ordered MgTe₀.₅S₂.₅ (space group C2/c) by hybrid DFT (HSE06) (remark: doubtful: it includes the strain energy of another functional's geometry) → enthalpy of formation -0.56 eV/atom
AlTa₂W₈ (space group C2/m) by r²SCAN+SOC (remark: doubtful: it includes the strain energy of another functional's geometry) → enthalpy of formation -0.02 eV/atom
NbV2Pb6 (space group C222) by SOGGA (remark: doubtful: it includes the strain energy of another functional's geometry) → enthalpy of formation 0.46 eV/atom
NbZr₅N₅ (space group C2/m) by DFT (r2SCAN) → enthalpy of formation -1.68 eV/atom